Calculated properties

Compound	Case	Theory	Remark	Core-level Mo 3d5/2 binding energy (from the Fermi level, calibrated to one measured line) [eV]	Core-level Mo 3d5/2 binding-energy shift (relative to the substrate's own line) [eV]
Mo(110) (clean surface)	surface Mo atom (bonded to 10 Mo, and to O of the adsorbate; 0.2 Å above the adsorbate-free surface's top heavy atom; one of 2 alike) beside intact adsorbed Ti(OMe)4, coverage 0.89 × 10¹⁴ cm⁻²	RPBE ΔSCF on r²SCAN+rVV10 geometries	its lab check passed, but had no case like this	227.93	0.03